Simulation summary

[RPBE] triclinic Li8SnWO8 (P-1, #2) (remark: doubtful: it includes the strain energy of another functional's geometry): energy of mixing from Li4WO4 and Li4SnO4 in the I4/m structure = -66.15 meV/atom